Simulation summary

formula	method	result
Ir Σ11(113) grain boundary with Si substituted at the tight site in a 3-fold supercell	PET-MAD (a learned potential)	segregation energy per point defect 0.127 eV; excess free volume 0.483 angstrom
S-doped Cu Σ5(310) GB (tight-site substitution)	PET-MAD (a learned potential)	segregation energy per point defect -0.837 eV; GB energy 0.282 J/m²; excess free volume 0.926 angstrom
a (11-21) grain boundary in Ru with its roomy atom taken out and its tight atom taken out	PET-MAD (a learned potential)	segregation energy per point defect -2.26 eV; GB energy 0.668 J/m²; excess free volume 0.0374 angstrom
a (11-23) grain boundary in Ru with C in hole 1	r2SCAN (on a learned potential's structure, coarse mesh)	segregation energy per point defect -1.17 eV; GB energy 1.26 J/m²